Computed values

1. Hf2ZrN (110) surface (space group Pnna, no. 52), 9.4 Å thin film: r²SCAN+SOC electronic DOS in a window of about ±0.2 eV centered on the Fermi energy 0.763 states/eV per atom
2. SmRu2Si2 (space group I4/mmm, no. 139): r2SCAN meta-GGA electronic DOS in a window of about ±0.2 eV centered on the Fermi energy 0.993 states/eV per atom, spin polarization P close to the Fermi level 51.31 %, maximum site-projected spin moment 5.500 μ_B
3. Ti4AuInC2 (11-20) surface (space group P-6m2, no. 187), 4.6 Å thin film: r2SCAN meta-GGA electronic DOS in a window of about ±0.2 eV centered on the Fermi energy 0.784 states/eV per atom
4. ZrNbMn2 (110) surface (space group P4/mmm, no. 123), 6.5 Å thin film: DFT (PBEsol) electronic DOS in a window of about ±0.2 eV centered on the Fermi energy 1.125 states/eV per atom, spin polarization P close to the Fermi level -43.07 %, maximum site-projected spin moment 1.986 μ_B
5. ZrVAg (space group P4/nmm, no. 129): MS-B86bl electronic DOS in a window of about ±0.2 eV centered on the Fermi energy 0.858 states/eV per atom
6. CoNi2 (001) surface (space group Immm, no. 71), 14.7 Å thin film: HSE06 hybrid DFT (remark: doubtful: the cells may be in different spin or electronic states, so their differences needn't come from the stated change) electronic DOS in a window of about ±0.2 eV centered on the Fermi energy 0.342 states/eV per atom, spin polarization P close to the Fermi level -29.73 %, maximum site-projected spin moment 2.194 μ_B
7. Pd2Au8Ag (100) surface (space group C2/m, no. 12), 14.0 Å thin film: optB88-vdW (remark: doubtful) electronic DOS in a window of about ±0.2 eV centered on the Fermi energy 0.338 states/eV per atom
8. NiAgCu4Al2 (11-20) surface (space group R3m, no. 160), 8.3 Å thin film: SG4 (remark: doubtful) electronic DOS in a window of about ±0.2 eV centered on the Fermi energy 0.403 states/eV per atom
9. NiCuIn4 (space group P4/mmm), (101) surface, 3.6 Å film: r2SCAN meta-GGA electronic DOS in a window of about ±0.2 eV centered on the Fermi energy 0.514 states/eV per atom
10. Zr3RhN (space group Cmcm, no. 63): r2SCAN meta-GGA electronic DOS in a window of about ±0.2 eV centered on the Fermi energy 0.542 states/eV per atom
11. ZrCrB (001) surface (space group P4/nmm, no. 129), 20.1 Å thin film: SCAN+rVV10 electronic DOS in a window of about ±0.2 eV centered on the Fermi energy 0.563 states/eV per atom
12. Y3Sb2S (space group P-3m1), (10-10) surface, 14.4 Å film: MVS (remark: doubtful) electronic DOS in a window of about ±0.2 eV centered on the Fermi energy 0.359 states/eV per atom